Rb2LiVF6 (Fm-3m): theory against experiment

Lattice constant a: calculated: r2SCAN meta-GGA 8.177 Å | measured: 8.248 Å (cubic elpasolite, high-pressure form)